Compound; System; Theory; Remark; Energy relative to 0.75 perovskite CaTiO3 + 0.25 perovskite KNbO3 [meV per formula unit]
perovskite CaTiO3 with 2 K for Ca and 2 Nb for Ti per 8 formula units; quasi-random site occupation (one cell), zero-stress geometry; PBEsol; "not checked against measurements; the perovskite cell's tilts and polarity may come from its cation order"; 105.8